At the r2SCAN on r2SCAN+rVV10 geometries level, a surface Hf atom (bonded to 4 O, and to C of the adsorbate; 0.8 Å below the adsorbate-free surface's top heavy atom) beside intact adsorbed C2H4 on bare monoclinic HfO2(001) (coverage 0.95 per nm²) (remark: the surface is metastable, as it has a lower form; a bond of the surface opens) shows a Bader charge of Hf (ground state) of 2.48 e and a Bader charge of Hf (with the core hole, counting its charge) of 2.58 e.